Bi2Ge3S6 (space group #160), conduction electrons by r²SCAN+SOC (remark: The undoped crystal's own electrons and holes change the coefficient by 10 μV/K or more up to 10²¹ per cm³ at 300 K, up to 10²¹ at 600 K and up to 10²¹ at 900 K, and the second set's often at heavier doping and lower temperature too. Those values, of which some even have their sign reversed, hang on the overlap, and on giving electrons and holes the same relaxation time. r2SCAN can close a real gap. HSE06 gives these bands no gap) => highest power factor over relaxation time (300 K) 0.70 ×10¹⁰ W/(m K² s), highest power factor over relaxation time (600 K) 1.5 ×10¹⁰ W/(m K² s), highest power factor over relaxation time (900 K) 1.7 ×10¹⁰ W/(m K² s)
Au2Se3 (space group #15) by r²SCAN+rVV10 => field gradient Vzz (Au) 22.7 ×10²¹ V/m², field gradient's asymmetry (Au) 0.37, quadrupole coupling size (Au) 300 MHz, highest NQR line (Au) 153 MHz
amorphous Al0.9Si0.1N1.03/4H-SiC heterojunction by r2SCAN (remark: a learned potential made the glass) => insulator density 3.076 g/cm³, insulator's optical permittivity 4.421
ZnGeP2(100) on GaP(100), lattice match 2 by HSE06 (remark: not checked against measurements) => valence offset (film less substrate) 0.10 eV
YAuIn2 (space group #123) by r2SCAN => field gradient Vzz (Au) 3.10 ×10²¹ V/m², field gradient's asymmetry (Au) 0.00, quadrupole coupling size (Au) 41.0 MHz, highest NQR line (Au) 20.5 MHz
CaCrO4(100) on CrGeTe3(0001) by r²SCAN+rVV10 with HSE06 band edges (remark: this method missed its lab check) => conduction offset (film less substrate) -0.38 eV
interface of In0.125Al0.375Ga0.5N with GaN grown on GaN(10−10) by HSE06+SOC (remark: this method failed a lab check: barrier for holes) => hole barrier from the first layer into the second -0.163 eV
NiPt9Al2 (space group P4/mmm) by r2SCAN => field gradient Vzz (Ni) -10.1 ×10²¹ V/m², field gradient's asymmetry (Ni) 0.22, quadrupole coupling size (Ni) 39.5 MHz, highest NQR line (Ni) 19.9 MHz
LaCo5Zn7 (space group #44) by r²SCAN+SOC => magnetic anisotropy constant 0.77 MJ/m³, magnetic anisotropy energy 0.18 meV per magnetic atom, magnetic anisotropy field 4.3 T, magnetic hardness parameter 2.18, bound on the energy product 40 kJ/m³
Tl2CrCl5 (space group #123) by r²SCAN+SOC => magnetic anisotropy constant -0.010 MJ/m³, magnetic anisotropy energy -0.014 meV per magnetic atom
I41md NbP(001) on Fd-3m YPt2(100) by r²SCAN+rVV10 => contact potential 0.61 eV
Ho(CH3ON)2(HCO2)3 (space group C2) by r2SCAN => rms displacement along one axis at 298 K (N) 0.171 Å, rms displacement along one axis at 298 K (H) 0.250 Å, rms displacement along one axis at 298 K (Ho) 0.092 Å, rms displacement along one axis at 298 K (C) 0.139 Å, rms displacement along one axis at 298 K (O) 0.142 Å
Mg4MnO5 (space group #12) by r²SCAN+SOC => orbital moments (spins along [0.66 −0.02 1], Mn) 0.002 μB, orbital moments (spins along [1 −0.20 −0.98], Mn) 0.003 μB
VCoPt2 (space group #123) by r²SCAN+SOC => magnetic anisotropy energy -0.30 meV per magnetic atom
Sr2Au2Al (space group #43) by r2SCAN => quadrupole coupling size (Au) 340 MHz, highest NQR line (Au) 174 MHz
interface between CuZn(110) and SiO2(111) (α-cristobalite type) by r²SCAN+rVV10 (remark: this method failed a lab check: a work of adhesion's change between two substrates) => work of separation 0.22 J/m², work of adhesion (at most twice the metal's surface energy) 0.22 J/m², contact angle 150 degrees
CoPdPtAu (space group #99), Au-197 Moessbauer spectrometry by r2SCAN => quadrupole splitting (Au) 0.08 mm/s, field gradient Vzz (Au) 0.78 ×10²¹ V/m², field gradient's asymmetry (Au) 0.00
CaGeIrO5 (space group #15) by r2SCAN => field gradient Vzz (Ir) 33.0 ×10²¹ V/m², field gradient's asymmetry (Ir) 0.14, quadrupole coupling size (Ir) 650 MHz, highest NQR line (Ir) 326 MHz
YMnPt6 (space group P4/mmm) by r²SCAN+SOC => orbital moments (spins along c, Y) 0.015 μB, orbital moments (spins along c, Mn) 0.029 μB, orbital moments (spins along a, Y) 0.011 μB, orbital moments (spins along a, Mn) 0.024 μB
Y4PtSn8 (space group #25) by r2SCAN => field gradient Vzz (Pt) -1.90 ×10²¹ V/m², field gradient's asymmetry (Pt) 0.91
La2MnIr3Sb4 (space group #115) by r²SCAN+SOC => orbital moments (spins along c, Mn) 0.032 μB, orbital moments (spins along [110], Mn) 0.052 μB
Sc5CoIr4 (space group P4/mmm) by r²SCAN+SOC => magnetic anisotropy constant 0.021 MJ/m³, magnetic anisotropy energy 0.021 meV per magnetic atom
Pd2Pt2Cu (space group R-3m) by r2SCAN => field gradient Vzz (Pd) -0.19 ×10²¹ V/m², quadrupole coupling size (Pd) 2.97 MHz, highest NQR line (Pd) 0.890 MHz, field gradient Vzz (Pt) -2.80 ×10²¹ V/m², field gradient's asymmetry (Pt) 0.00
C12H8Cl2N4Pd (space group P21/c) by r²SCAN+rVV10 shifted to the HSE06 gap => onset of direct absorption at 10 per μm 4.39 eV
Be4Te3Se (space group #115) by r2SCAN (remark: signs depend on the cell's orientation) => electrons' part of the Pockels coefficient (r51) -0.57 pm/V, electrons' part of the Pockels coefficient (r13) -0.57 pm/V
Ti6Co5Pt (space group #71) by r²SCAN+SOC => orbital moments (spins along c, Pt) 0.026 μB, orbital moments (spins along a, Pt) 0.024 μB
Y2CrPt9 (space group #123) by r²SCAN+SOC => orbital moments (spins along c, Cr) 0.087 μB, orbital moments (spins along b, Cr) 0.082 μB
Y2CoPt4Ge3 (space group #115) by r²SCAN+SOC => orbital moments (spins along c, Y) -0.009 μB
K2ScSi4O10F (space group #87), evaluated at temperature T = 300 K by r2SCAN => four phonon percent of heat carrying phonons scattering 15, tunnelling percent of conductivity 36
CaCoO(AsO4) (space group #19) by r²SCAN+U shifted to the HSE06 gap => refractive index at 589 nm (along a) 2.32, refractive index at 589 nm (along b) 1.91, refractive index at 589 nm (along c) 1.93
Zr2Ta3Fe (space group #166) by r2SCAN => Curie Weiss temperature -136 K, fastest magnon speed 72 km/s
Ba8RhCuAu2 (space group P2/m), 197Au Mössbauer spectrum by r2SCAN => quadrupole splitting (Au) 0.74 mm/s, field gradient Vzz (Au) 6.78 ×10²¹ V/m², field gradient's asymmetry (Au) 0.40